Computed values

| Formula | Symmetry | Case | Method | Remark | Result |
|---|---|---|---|---|---|
| ErSF(100) slab | P4/nmm, no. 129 | terminated by ErSF over ErSF | r²SCAN | - | surface energy per unit area 0.9 J/m2 |
| Cu₂VAsO₇ | C2/c, no. 15 | random substitutional alloy | r²SCAN | - | formation energy from the elements -1.5 eV/atom |
| cubic Laves phase GdRh₂(100) slab | - | terminated by a half-occupied layer of Gd over 2 Rh | r²SCAN | - | surface energy per unit area 1.8 J/m2 |
| SrZr(PO₄)₂ | P1̄, no. 2 | substitutional F impurity at the O site (F(O)), most favourable growth environment for this defect, position 2i, (x, y, z) = (0.31, 0.9, 0.58) | r2SCAN with HSE06 band edges | - | defect formation enthalpy with the Fermi energy at midgap 0.83 eV |
| Zr3Ti2Ga3 | P63/mcm | dilute Te solute | r²SCAN | it replaces Ga; with a chemical potential of -1.44 eV for the replaced atom | ΔH_sol (elemental solute reference) -2.45 eV |
| Heusler Pd₂TiIn | - | neutral Pd-site vacancy (V(Pd)), Pd-rich | r²SCAN | - | energy of formation 1.4 eV |
| baddeleyite-type HfO₂ | - | H–Sc defect pair (Hᵢ–Sc(Hf)) | HSE06 | - | metastable (−1/−2) thermodynamic transition level above the valence band edge 3.04 eV; metastable (−1/−2) thermodynamic transition level below the conduction band edge 2.64 eV |
| hexagonal Li₃P | P6₃/mmc, no. 194 | substitutional Mg impurity at the Li site (Mg(Li)), 4f site at (1/3, 2/3, 0.58), at the chemical potential limit minimizing the defect formation energy | r2SCAN with HSE06 band edges | - | formation energy at the VBM for charge state +1 -0.91 eV; formation energy at the VBM for charge state 0 0.35 eV |
| bixbyite In₂O₃ | - | H–W defect pair (Hᵢ–W(In)) | r²SCAN | at or just beyond a band edge in HSE06 | (+3/+1) thermodynamic transition level above the valence band edge 1.87 eV |
| BaSrHf₂O₆(001) slab | I4̄2m, no. 121 | terminated by Hf₂O₄ over BaSrO₂, from the bulk band edges | r²SCAN | - | conduction band minimum below the vacuum level 1.3 eV |
| HgCd₇Te₈ | F4̄3m, no. 216 | Cd interstitial (Cdᵢ) | HSE06 | further charges may be stable | (+2/+1) thermodynamic transition level above the valence band edge 1.24 eV; (+2/+1) thermodynamic transition level below the conduction band edge 0.04 eV; (+1/0) thermodynamic transition level above the valence band edge 1.28 eV; (+1/0) thermodynamic transition level below the conduction band edge 0.00 eV |
| tetragonal chalcocite (Cu₂S) | - | substitutional Mg impurity at the Cu site (Mg(Cu)), under the most favorable growth conditions for the defect | r2SCAN with HSE06 band edges | - | defect formation enthalpy with the Fermi energy at midgap 1.40 eV |